Simulation summary

rhombohedral Ba3BeO4 (space group R-3c) by r²SCAN => electronic permittivity 3.72, lowest optical vibration at Γ 59 cm⁻¹, highest vibration at Γ, with the longitudinal shift 936 cm⁻¹
pyrochlore Y2Hf2O7 (space group Fd-3m) by r²SCAN => electronic permittivity 4.20, lowest optical vibration at Γ 47 cm⁻¹, highest vibration at Γ, with the longitudinal shift 811 cm⁻¹
calcite-type GaBO3 (space group R-3c) by HSE => electronic permittivity 3.36, lowest optical vibration at Γ 220 cm⁻¹, highest vibration at Γ, with the longitudinal shift 1444 cm⁻¹
rhombohedral Ca2ErO6Ta (space group R3) by r²SCAN => electronic permittivity 3.75, lowest optical vibration at Γ 122 cm⁻¹, highest vibration at Γ, with the longitudinal shift 742 cm⁻¹
cubic Ba3O12Sc2Te2 (space group Pn-3m) by r²SCAN => electronic permittivity 4.04, lowest optical vibration at Γ 95 cm⁻¹, highest vibration at Γ, with the longitudinal shift 766 cm⁻¹
triclinic LaO13Sr3Ta3 (space group P1) by r²SCAN => electronic permittivity 4.46, lowest optical vibration at Γ 69 cm⁻¹, highest vibration at Γ, with the longitudinal shift 928 cm⁻¹
cubic Ba2GaO6Ta (space group Fm-3m) by r²SCAN => electronic permittivity 4.49, lowest optical vibration at Γ 132 cm⁻¹, highest vibration at Γ, with the longitudinal shift 789 cm⁻¹
orthorhombic O7Y2Zr2 (space group Ama2) by HSE => electronic permittivity 4.10, lowest optical vibration at Γ 72 cm⁻¹, highest vibration at Γ, with the longitudinal shift 804 cm⁻¹
trigonal Ca2O3Sr (space group P-3m1) by r²SCAN => electronic permittivity 3.54, lowest optical vibration at Γ 120 cm⁻¹, highest vibration at Γ, with the longitudinal shift 536 cm⁻¹
monoclinic Hf2O6Th (space group P21/c) by HSE => electronic permittivity 4.28, lowest optical vibration at Γ 50 cm⁻¹, highest vibration at Γ, with the longitudinal shift 789 cm⁻¹
kyanite (Al2O5Si) by r²SCAN => electronic permittivity 2.92, lowest optical vibration at Γ 179 cm⁻¹, highest vibration at Γ, with the longitudinal shift 1095 cm⁻¹
triclinic Hf5Mg2O12 (space group P1) by r²SCAN => electronic permittivity 4.13, lowest optical vibration at Γ 99 cm⁻¹, highest vibration at Γ, with the longitudinal shift 748 cm⁻¹